{"compound": "m-zirconium oxide", "system": "hafnium–niobium complex (Hf_{Zr}–Nb_{Zr}), charge state +1", "method": "r²SCAN", "remark": "such values missed their lab check, which had only other elements", "Zr 3d binding energy shift relative to defect-free bulk in the initial-state approximation (single atom 3.0 Å from the defect centre) [eV]": 0.22, "Zr 3d binding energy shift relative to defect-free bulk in the initial-state approximation (single atom 3.7 Å from the defect centre) [eV]": 0.27}